Simulation summary

We ran r2SCAN+rVV10 on NO2F (space group Fmm2) and found that its average volume per atom is 13.1 Å3/atom.
We ran r2SCAN on a (211) slab of lutetium dodecaboride (space group Fm-3m) and found that its E_surf is 3.03 J m-2.
When titanium vanadium oxide (TiV3O8) (space group P1) is calculated with r2SCAN+U, the maximum on-site magnetic moment is 0.81 Bohr magnetons, the magnetisation μ0M is 0.25 T and the FM stabilisation energy against the most favourable competing order is 1 meV per magnetic atom.
When Gd2S3-type yttria is calculated with HSE06, the theoretical smallest direct band-gap energy Eg,dir is 4.27 eV. Experimentally, Y2O3 (Ia-3) has a band gap of 5.6 eV (approximate).